First-principles data

compound & symmetry & method & enthalpy of formation [eV per atom] \\
\hline
RbAuC$_2$ & P4/mmm, No. 123 & PET-MAD-S 1.6+D3(BJ) (machine-learned potential) & 0.14 \\
SnMoS$_2$Se$_2$ & Pm, No. 6 & rVV10 & -0.42 \\